Computed values

Calculations on the trigonal silver subfluoride (10-10)/cubic zinc gallate (100) contact with r²SCAN+rVV10 with HSE06 band edges (remark: this method failed a lab check: a barrier's change between two metals on one substrate) yield an n-type Schottky barrier of 2.04 eV and a p-type Schottky barrier of 2.38 eV.